Calculated properties

Compound, Symmetry, Functional, Calculated bandgap energy [eV]
Pt5Ni2Si2Ge2, P3m1, mBEEF, 0.00